Computed values

[HSE06+D3] Ca₂Al₂Se₅ (P3̄m1): theoretical min. direct gap = 1.707 eV